{"compound": "rhombohedral Co3IrY2", "space_group": "No. 166", "method": "PBEsol+DMFT", "maximum long-time d-shell magnetic moment in the paramagnetic phase [Bohr magnetons]": 0.514, "largest instantaneous d-shell moment m_inst [Bohr magnetons]": 1.542, "quasiparticle mass enhancement": 1.823}
{"compound": "C8H10N2O6", "space_group": "P1", "method": "MS-B86bl", "calculated direct band gap [eV]": 3.242}